First-principles data

Compound & Case & Theory & Remark & Atoms-in-molecules (AIM) charge on W in the ground state [e] & Bader charge of W with the core hole (hole charge included) [e] \\
\hline
pristine tungsten (110) substrate & surface W atom (bonded to 10 W, and to S of the adsorbate; 0.1 Å above the adsorbate-free surface's top heavy atom; one of 2 alike) beside the adsorbed product of the step EtSH → SEt* + H* (EtSH dissociates at a bond to H), coverage 0.88 per nm² & r²SCAN on r²SCAN+rVV10 geometries & the product may have lower forms & 0.18 & -0.41 \\